{"compound": "ZnTa2O6", "space_group": "P42/mnm", "method": "DFT-r2SCAN", "bulk modulus [GPa]": 207}
{"compound": "CdNaO12P3Tl2", "space_group": "C2/c, no. 15", "method": "r²SCAN+rVV10", "bulk modulus [GPa]": 75}
{"compound": "AlGe2LiSe4", "space_group": "P2_1/c, no. 14", "method": "DFT-HSE06", "computed smallest direct band-gap energy E_g,dir [eV]": 2.45, "computed band gap in the presence of spin-orbit coupling [eV]": 2.30}
{"compound": "Cd3Cs2S3Te (1 0 0) surface", "space_group": "Pna2_1, no. 33", "method": "r²SCAN+rVV10", "remark": "may be polar", "surface energy γ [J m⁻²]": 0.54}